{"formula": "NiCuZnAl (110) surface", "sg": "P4mm, #99", "case": "6.1 Å film", "xc": "HSE", "work function [eV]": 4.7}
{"formula": "In₅AsSb₄ (112̄0) surface", "sg": "R3̄m, #166", "case": "6.3 Å film", "xc": "HSE", "work function [eV]": 4.1}
{"formula": "LiLaSn₂ (001) surface", "sg": "Cmcm, #63", "case": "11.3 Å film", "xc": "HSE03", "work function [eV]": 3.8}
{"formula": "La₂AgSn₂", "case": "(100)-oriented slab, about 8 Å thick (on the ordered crystal's own axes), with Ce for the outermost La", "xc": "GGA-PBEsol", "work function [eV]": 3.0}
{"formula": "AgTeI (010) surface", "sg": "C2/m, #12", "case": "6.3 Å film", "xc": "GGA-PBEsol", "work function [eV]": 5.3}
{"formula": "HfCrAl4", "sg": "Pmma", "case": "(001) surface, 13.1 Å film", "xc": "GGA-PBEsol", "work function [eV]": 4.3}
{"formula": "LaYGa₂Al₂ (112̄0) surface", "sg": "P3̄m1, #164", "case": "4.3 Å film", "xc": "r²SCAN", "work function [eV]": 3.5}
{"formula": "TaIr₂Ga", "case": "(100)-oriented slab, about 8 Å thick ({110} on the underlying tetragonal axes), with Si for the outermost Ga", "xc": "r²SCAN", "work function [eV]": 5.0}